{"formula": "ferroelectric orthorhombic hafnium oxide", "case": "titanium–zirconium defect pair (Ti_Hf–Zr_Hf), charge +1, spin 1/2, about C1 symmetry, nucleus: Ti with 7 O at 1.88 to 2.27 Å, part of the defect, 2.15 Å from the atom with the most spin", "xc": "PBEsol on HSE06 geometries", "remark": "transition-metal guests' couplings missed their lab check; a lower, rearranged state exists; the electron may be partly the host's own; the orbital term is left out, and may be large", "dipolar hyperfine constant T for ⁴⁷Ti (A∥ = a_iso + 2T) [MHz]": -0.10}
{"formula": "N_O near the a-HfO₂/a-InGa₃Zn₂O₈ interface", "case": "1.5 Å deep in the a-InGa₃Zn₂O₈ layer measured from interface 1, bonded to 2 Ga and 1 Hf", "xc": "TASK", "remark": "one site in one model; the glass itself may hold the carrier; a nearby site is lower; a lower state of another sort isn't counted; includes a wider rearrangement of the stack; not converged with the cell's size; an unsure charge correction; its depth differs with its charge; the same calculation in HSE06 missed its lab check", "(+4/+3) charge transition level above the a-InGa₃Zn₂O₈ VBM [eV]": 1.80}
{"formula": "[Sn(C₂H₃O₂)(OH)(H₂O)] (solvent: water)", "case": "distorted trigonal pyramidal, singlet, ligand bound by 1 carboxyl O; ligand, in any protonation state: acetate", "xc": "ωB97M-V/SMD//B3LYP-D4 with no outer waters", "intrinsic atomic orbital partial charge on tin [e]": 1.15, "net IAO charge of the acetate ligand [e]": -0.61, "hydroxide ligand IAO charge [e]": -0.61, "aqua ligand charge (IAO) [e]": 0.07, "charge of the most positive hydrogen atom in the intrinsic atomic orbital basis [e]": 0.426}
{"formula": "amorphous In-Ga-Zn-O (In:Ga:Zn = 1:1:4)", "case": "nearest metal to an H on metal at an O vacancy holding two H (charge 0)", "xc": "r²SCAN ΔSCF", "remark": "not checked against measurements; a learned potential made the glass; some sites include a lasting rearrangement of the glass", "average Ga 2p chemical shift at 4 gallium sites from the mean gallium binding energy in the defect-free film [eV]": 0.18, "Ga 2p XPS binding-energy shift from the element's average in the defect-free film (lowest of 4 sites occupied by Ga) [eV]": -0.14, "Ga 2p core-level shift (CLS) from the mean Ga 2p BE of the defect-free film, maximum across the 4 sites that are Ga [eV]": 0.44, "Ga 2p binding energy shift scatter (1σ, 4 sites where the selected atom is Ga) [eV]": 0.25, "average Zn 2p chemical shift at 7 zinc sites from the mean zinc binding energy in the defect-free film [eV]": 0.23, "Zn 2p XPS binding-energy shift from the element's average in the defect-free film (lowest of 7 sites occupied by Zn) [eV]": -0.18}
{"formula": "amorphous In-Zn mixed oxide with a molar In-to-Zn ratio of 1:1", "case": "O atom (bonded to 1 In and 2 Zn; 3.98 Å from the defect) at an O vacancy (charge +2; the missing O was bonded to 1 In and 2 Zn; nearest metals Zn at 2.0 Å, In at 2.1 Å, Zn at 2.4 Å, Zn at 3.4 Å and Zn at 3.4 Å)", "xc": "r2SCAN", "remark": "such values missed their lab check; a learned potential made the glass; includes a lasting rearrangement of the glass", "nuclear quadrupole coupling constant C_Q of ¹⁷O [MHz]": 5.36, "electric field gradient asymmetry parameter": 0.77}
{"formula": "amorphous Ga-Zn mixed oxide with a molar Ga-to-Zn ratio of 1:2", "case": "O atom (neighbours Ga at 1.87 Å (which has 4 O), Ga at 1.95 Å (4 O), Zn at 2.07 Å (4 O), Zn at 2.16 Å (4 O); 2.89 Å from the defect) at an O vacancy (charge +2; the missing O was bonded to 3 Zn; nearest metals Zn at 2.1 Å, Zn at 2.7 Å, Zn at 2.7 Å, Ga at 3.2 Å and Zn at 3.3 Å), 1 eV smearing, energy calibration from the experimental ZnO peak position", "xc": "LAK with a full core hole on r²SCAN geometries", "remark": "such values missed their lab check; a learned potential made the glass; includes a lasting rearrangement of the glass", "X-ray absorption onset E_onset at the O K edge (0.25 Mb criterion) [eV]": 532.49, "centroid energy of the O K-edge absorption spectrum between 528 and 548 eV [eV]": 538.71, "O K-edge XAS peak position (1st of 3 peaks) [eV]": 534.7, "energy position of oxygen K-edge XANES peak 2 of 3 [eV]": 539.2, "O K-edge photoabsorption peak location (no. 3 of 3) [eV]": 546.6}
{"formula": "pre-reactive complex for the protonolysis reaction WO₂Cl₂ + CH₃SH → WO₂(CH₃S)Cl + HCl in the gas phase", "case": "in the singlet electronic state", "xc": "ωB97M-V//ωB97X-D3(BJ)", "remark": "not checked against measurements", "H(298 K) − ΣH(free reactants, 298 K) [kJ mol⁻¹]": -41.4}
{"formula": "amorphous In-Ga-Zn oxide (In:Ga:Zn = 1:4:1)", "case": "In atom (bonded to 6 O; 2.52 Å from the defect) at interstitial H (charge -1; as a hydroxyl; nearest metals Zn at 2.3 Å, Ga at 2.3 Å, In at 2.5 Å, Ga at 2.8 Å and Ga at 3.0 Å)", "xc": "LAK on r²SCAN geometries", "remark": "such values missed their lab check, which had only other elements; a learned potential made the glass; metals trap two of the electrons, and in HSE06 such forms are almost never as stable as charge +1", "¹¹⁵In C_Q [MHz]": 187}